* elementary step *Al(CH3)3 + *RhCl(CO)2 → *Al(CH3)3Cl + *Rh(CO)2 on the Rh(100) surface: r2SCAN+rVV10//rev-vdW-DF2 (remark: the same calculation in rev-vdW-DF2 missed its lab check; DFT didn't follow the whole path; the top lies below the separated reactants or products) barrier height from the separately adsorbed reactants -0.08 eV
* step Ir(CH2CHCH2)3* + H* → Ir(CH2CHCH2)2* + CH3CHCH2* on Ir(211) with a preadsorbed H coverage of 5.5 nm⁻², A = 1.82 nm²: RPBE//rev-vdW-DF2 (remark: only an estimate, as no saddle converged) barrier height from the separately adsorbed reactants 1.32 eV